At the ωB97M-V//ωB97X-D3(BJ) level, the gas-phase dissociation Hf(NMe2)3(OAc) → Hf(NMe2)3 + OAc (remark: not checked against measurements) shows a bond dissociation energy at 0 K of 6.03 eV. According to ωB97M-V//ωB97X-D3(BJ), the gas-phase dissociation YCp2H → YCp2 + H (remark: not checked against measurements) has a bond dissociation energy at 0 K of 3.28 eV. According to CCSD(T)//ωB97X-D3(BJ), the gas-phase dissociation IrMe(CO)3 → IrMe(CO)2 + CO (remark: not checked against measurements) has a bond dissociation energy at 0 K of 1.82 eV. According to ωB97M-V//ωB97X-D3(BJ), TeH(hmds)(g) → TeH(g) + hmds(g) (hmds: bis(trimethylsilyl)amido) (remark: not checked against measurements) has a bond dissociation energy at 0 K of 2.28 eV. At the PBE0-D3(BJ)//ωB97X-D3(BJ) level, the gas-phase dissociation Co(acac)(C4H6) → Co(acac) + 1,3-C4H6 (acac: acetylacetonato, ligand: butadiene) (remark: not checked against measurements) shows a bond dissociation energy at 0 K of 2.09 eV. According to ωB97M-V//ωB97X-D3(BJ), the gas-phase dissociation SnH3(hmds) → SnH2(hmds) + H (hmds: bis(trimethylsilyl)amido) (remark: not checked against measurements) has a bond dissociation energy at 0 K of 3.12 eV. At the CCSD(T)//ωB97X-D3(BJ) level, Ni(CO)(PF3) → Ni(CO) + PF3 (gas phase) (remark: not checked against measurements; some of this molecule's thresholds have a large triples correction) shows a bond dissociation energy at 0 K of 1.62 eV. According to ωB97M-V//ωB97X-D3(BJ), ScCl2(NiPr2) → ScCl(NiPr2) + Cl (gas phase) (remark: not checked against measurements) has a bond dissociation energy at 0 K of 5.37 eV.